Calculated properties

Compound  Case  Theory  Remark  Valence band maximum with respect to the top-side vacuum level, at 0.37 of the Γ→K distance [eV]  Projected weight of the highest-energy valence band state on layer 1 from the bottom [%]  Projected weight of the highest-energy valence band state on layer 2 from the bottom [%]  Conduction band edge at M with respect to the vacuum level above the slab [eV]  Proportion of the conduction-band-edge state localised in layer 1 from the bottom [%]  Proportion of the conduction-band-edge state localised in layer 2 from the bottom [%]
bilayer of one GaSe-type AlS layer on one polar α-In2Se3-type Ga2S3 layer  1×1 AlS (GaSe type) cell on 1×1 polar-layer cell, polar layer strained to fit, P pointing away from AlS, which is on the polar layer's sixfold side  rev-vdW-DF2 with spin-orbit coupling  not checked against measurements  -6.336  9  91  -5.096  98  2